Crystal, Symmetry, System, Method, Calculated band gap [eV]
PtPdNi4, F-43m, on the lattice of MnPdNi4, HSE06, 0.00